monoclinic HfZrTaSi6 (hafnium zirconium tantalum silicide) (P2, #3), neutral V_{Zr} center, 36-atom cell by r2SCAN+SOC → N(E) within ~0.4 eV of EF 0.314 states/eV per atom
rhombohedral Hf2GaC (hafnium gallium carbide) (R-3m, #166), (11-20)-oriented surface, 9.8 Å film by rev-vdW-DF2 → N(E) within ~0.2 eV of EF 0.588 states/eV per atom
SrBi2O6 (P-31m), Ge substituting for Bi, 1 in 6 by TM → energy of substitution -0.83 eV
monoclinic intermetallic Co2PtNi2(001) surface (C2/m, #12), 4.0 Å film by GGA-PBEsol → magnetic moment per atom 1.19 μB/atom
tetragonal LaTi2O6 (lanthanum titanium oxide) (I-42m, #121) by LDA+U → cell volume per atom 12.6 Å³ per atom
cubic Cs2KNiF6 (cesium potassium nickel fluoride) (Fm-3m, #225) by r2SCAN+rVV10 → N(E) within ~0.4 eV of EF 0.278 states/eV per atom, spin polarization near the Fermi level 99.80 %, largest local magnetic moment (spin contribution) 0.950 Bohr magnetons
monoclinic intermetallic Sr2ZnGa2(010) surface (C2/m, #12), 4.7 Å film by r²SCAN → surface energy γ 0.68 J/m²
diyttrium carbide electride (R-3m, #166), neutral V_{C} center, 36-atom cell by r²SCAN → average outward displacement of the defect's nearest neighbors 0.114 Å, displacement d_max of the most displaced host atom 0.117 Å
L12 MnNi3 (Pm-3m), Mo substituting for Ni, 1 in 24 by r²SCAN (remark: doubtful) → a-axis lattice constant 3.565 Å, mean distance between the dopant and its 12 nearest neighbours 2.559 Å, volumetric strain based on volume per atom 1.415 %
monoclinic Ag2HgSiS2Se2 (C2, #5), Sb_{Se} center, 1 in 8 by GGA-PBEsol → energy of substitution 1.27 eV
Pt2Cu (I4/mmm) by HSE → calculated band gap Eg 0.00 eV
orthorhombic CaTi2O4 (calcium titanium oxide) (Cmcm, #63), Ba_{Ca} center, 16.7% Ba by r2SCAN+D3(BJ) → N(E) within ~0.4 eV of EF 0.397 states/eV per atom
monoclinic KSnFBr2 (P2_1/m, #11), nanosheet, 1 layer by SCAN → electron affinity (EA) 2.68 eV
tetragonal LaRuFeSi2 (lanthanum ruthenium iron silicide) (I-4m2, #119), (100)-oriented surface, 6.2 Å film by GGA-PBEsol → mean distance to the closest neighbouring atom 2.448 Å, height difference between the highest and lowest nuclei in the film 4.108 Å, separation of the closest pair of atoms 2.273 Å
HgNO3I (Pnma) by rVV10 → cell volume per atom 20.3 Å³ per atom
orthorhombic Pt3AgO6 (platinum silver oxide) (Cmmm, #65) by r²SCAN (remark: doubtful) → N(E) within ~0.4 eV of EF 0.369 states/eV per atom
hexagonal V4ZnGeC2 (P-6m2, #187) by PET-OMAD-S (machine-learned potential) → E_form -0.50 eV/atom
monoclinic Ge2Sb2S2Te3 (Cm, #8) by rev-vdW-DF2 → reciprocal of the direction-averaged inverse hole effective mass 0.403 m_e
tetragonal intermetallic CaNi4Sn6 (I-42m, #121) by HSE → calculated band gap Eg 0.00 eV
rhombohedral AlSnS2 (aluminum tin sulfide) (R-3m, #166), (11-20)-oriented surface, 6.9 Å film by HISS → E_vac − EF 5.87 eV
monoclinic intermetallic Ba3Au9Sn2 (C2/m, #12) by r2SCAN+SOC → N(E) within ~0.4 eV of EF 0.332 states/eV per atom
triclinic ordered Cu2SiTe2.5Se0.5 (P1, #1) by HSE → excess enthalpy over a mechanical mixture of Cc Cu2SiSe3 and Cc Cu2SiTe3 21.25 meV per atom
tetragonal intermetallic RuZnSn4 (I4/mcm, #140), Cu_{Ru} center, 1 in 4 by GGA-PBEsol (remark: doubtful) → N(E) within ~0.4 eV of EF 0.414 states/eV per atom
6R-tantalum(IV) sulfide, Nb_{Ta} center (site 2 of 2), 25% Nb by r2SCAN+rVV10 → N(E) within ~0.4 eV of EF 0.518 states/eV per atom